Computed values

zinc-blende gallium arsenide, K incorporated on the Ga sublattice, charge state -2, K relaxed off-center | DFT (r2SCAN) | distance r(K–As) to the nearest As (counting atoms neighbouring K or its initial position): 2.90 Å | K–As distance for the 2nd to 4th nearest As atoms among the neighbors of K and of its initial site: 2.93 Å
organosilicate glass (SiCOH) with CH3/Si = 1/3 (Si30C10O55H30 model), one NH3 molecule, in the limiting constriction of one cell, whose centre lies 1.92 Å from the nearest atom of the undistorted network, shortest contact 2.20 Å for N···H | r2SCAN+rVV10 (remark: not checked against measurements; the glass is a bond-switching model) | Ea for permeation (highest transition state on the easiest route through the glass vs. the free gas): -0.09 eV | diffusion energy barrier ΔE_diff (top of the easiest pathway through the glass, with the lowest-energy site as zero): 0.29 eV | zero-point energy correction to the permeation barrier: 0.06 eV
a-Ga-Zn-O (cation ratio Ga:Zn = 1:2), Zn atom (bonded to 4 O; 3.61 Å from the defect) at interstitial H (charge -1; as a hydroxyl; nearest metals Zn at 2.5 Å, Zn at 2.7 Å, Zn at 2.8 Å, Ga at 2.9 Å and Ga at 3.0 Å) | LAK on r2SCAN geometries (remark: such values missed their lab check; a learned potential made the glass; it may ionize in a larger cell; metals trap two of the electrons, and in HSE06 such forms are almost never as stable as charge +1) | C_Q(⁶⁷Zn): -17.9 MHz
polar o-ZrO2 co-doped on the cation sublattice with Sc (6.25%) and Ta (6.25%), zero stress, single Zr28Sc2Ta2O64 SQS, homogeneous polarization switching via the tetragonal phase | DFT (r2SCAN) (remark: not checked against measurements) | energy barrier to polarisation reversal, ΔEb: 44.2 meV per formula unit | ΔE between final and initial polarization states, E_final − E_initial, with dopants kept on their original sites: -0.7 meV per formula unit | switched charge density along c divided by two (Ps): 51.8 μC/cm²
the gas-phase dissociative electron attachment e⁻ + Hdmap → (CH3)2NCH2CHCH3⁻ + OH, parent molecule: 1-dimethylamino-2-propanol | r2SCAN-D4//ωB97X-D3(BJ) (remark: not checked against measurements) | Eth (thermochemical, 0 K): 3.86 eV
α-cristobalite SiO2(101) surface with 4.9 single silanol groups per nm², Cl atom (in Cl2MoO; bonded to Mo; accepting an H bond from O) of the adsorbed product of the step O-MoOCl3* + H → O-MoOCl2* + HCl (earlier: MoOCl4 binds at O-H and loses Cl as HCl), 0.61 nm⁻² coverage | HSE06 ΔSCF on r2SCAN+rVV10 geometries (remark: not checked against measurements; the product may have lower forms) | ΔBE(Cl 2p3/2) vs. Cl bonded to Mo in MoOCl4(g): -1.11 eV
a-InGaZnO (In:Ga:Zn = 4:2:3), O atom (bonded to 1 In and 2 Ga; 3.37 Å from the defect) at an O vacancy (charge 0; the missing O was bonded to 2 In and 2 Ga; nearest metals Ga at 1.5 Å, Ga at 1.9 Å, In at 2.4 Å, In at 2.5 Å and Zn at 3.5 Å) | DFT (r2SCAN) (remark: not checked against measurements; a learned potential made the glass; it may ionize in a larger cell; with the core hole its sign may differ) | O 1s binding energy shift in the initial-state approximation, relative to the O mean in the pristine film: 0.01 eV | initial-state ΔBE(O 1s) vs. the same atom without the defect: -0.09 eV
clean Si(100)-p(2×2) with buckled dimers, band of the antisymmetric deformation of CH3 bonded to N (4 modes per cell) at the reacting site after the step SiMe3(NMe2) → SiMe3* + NMe2*, 1.2 nm² per periodic cell | rev-vdW-DF2 (remark: not checked against measurements; the product may have lower forms) | IR band intensity per simulation cell (electric field along the surface normal): 2.6 km/mol
gas-phase dissociative electron attachment e⁻ + NiCp(OH) → Ni(OH)⁻ + Cp | PBE0-D3(BJ)//ωB97X-D3(BJ) (remark: not checked against measurements; a ground state's spin is unsure) | Eth (thermochemical, 0 K): 2.39 eV
Al* on Rh(111) | RPBE//rev-vdW-DF2 (remark: the same calculation in rev-vdW-DF2 missed its lab check) | E_form relative to bulk Al: -0.75 eV
Al(CH3)2Cl2(ads) on Al3Ta(110) with Al termination | rev-vdW-DF2 | shortest interfacial Cl–Al bond, adsorbate Cl to surface Al: 2.42 Å | longest Al–C bond in the adsorbed species: 1.96 Å | longest Al–Cl bond in the adsorbed species: 2.33 Å
the gas-phase dissociative ionization e⁻ + CrF4 → CrF3⁺ + F + 2 e⁻ | B2GP-PLYP-D3(BJ)//ωB97X-D3(BJ) (remark: not checked against measurements) | Eth (thermochemical, 0 K): 15.11 eV
TiN(111) slab capped by a complete O plane in place of the next N plane, with one O–H bond per three capping O atoms, O atom (bonded to 3 Ti of the surface) of reacted OH (split into O (on Ti) and H2O (with OH from the slab, with no bond to the surface)), 1.08 nm⁻² coverage | PBEsol ΔSCF on r2SCAN+rVV10 geometries (remark: its lab check passed, but had no case like this; an idealized termination; other products may be lower) | O 1s core-level binding energy relative to EF (calibrated against one experimental peak): 530.16 eV
amorphous Al2O3, reaction Al-O + HBr → Al-Br + H-O of one molecule with one Al-O bond, at one 1.77 Å bond picked for a low transition state, with the attacked Al bonded to 4 O, and the leaving O to 3 Al at angles of 91° and 138° to the bond | r2SCAN on r2SCAN+rVV10 geometries (remark: the same calculation in r2SCAN+rVV10 missed its lab check on reaction energies; a learned potential made the glass; other bonds change too; the search is unsure in glasses with a metal; the molecule falls apart with no barrier; the attacked bond doesn't fully break) | E(product) − E(empty glass) − E(free molecule): 0.59 eV
TiO2 (anatase, 8 f.u.) with Er on 1 of the Ti sites and F on 1 of the O sites, lowest arrangement found, stress-free, space group Cmm2, the ideal anatase cell's axes a ≤ b | r2SCAN+rVV10 (remark: not checked against measurements) | unit-cell dimension a: 3.777 Å | lattice parameter b: 3.824 Å | c lattice parameter: 9.966 Å | volume per formula unit: 35.98 Å³
elementary step Ru(C2H5)* + * → Ru(CH3CH)* + H* on Ru(0001) | RPBE//rev-vdW-DF2 | energy barrier for the surface reaction from the adsorbed initial state: 0.71 eV